First-principles data

| crystal | space group | system | functional | substitution energy E_sub [eV] |
|---|---|---|---|---|
| LaAuZn2Si | C2 | Ge_Si defect, 1 in 5 | DFT-PBEsol | 0.01 |